Within GGA-PBEsol, TaTlO3 [Fd-3m, No. 227] is found to have a hole mass (harmonic mean over directions) of 0.725 m_e.